With DFT-r2SCAN, we obtain for a Co_Ga center in chromium gallium carbide MAX phase (1 out of 8) (remark: doubtful) an electronic density of states near the Fermi level (within about 0.4 eV) of 0.639 states/eV per atom, a spin polarisation of the electronic states near the Fermi level of 13.21 %, a total magnetization of the cell of 10.4 μB and a largest single-site spin moment (m_max) of 2.074 μB.

Calculations on the (110) surface of AgCu7 in P4/mmm (7.4 Å film) with r2SCAN+D3(BJ) (remark: doubtful: it includes the strain energy of another functional's geometry) yield a specific surface energy of 2.02 J/m².